monoclinic Li3H3As2 (#6); DFT-PBEsol; conduction-band effective mass 0.57 m0
orthorhombic In2Al2P3Sb (#25); DFT-r2SCAN (remark: doubtful); conduction-band effective mass 0.22 m0